low-density amorphous structure of InGaZnO₄ at 4.75 grams per cubic centimetre, O atom (bonded to 1 In and 2 Ga; 2.99 Å from the defect) at interstitial H (charge +1; as a hydroxyl; nearest metals Ga at 2.4 Å, Zn at 2.6 Å, Ga at 3.2 Å, In at 3.2 Å and Ga at 3.4 Å) | HSE06 on r2SCAN geometries (remark: such values missed their lab check; a learned potential made the glass; includes a lasting rearrangement of the glass) | ¹⁷O quadrupolar coupling constant C_Q: 3.83 MHz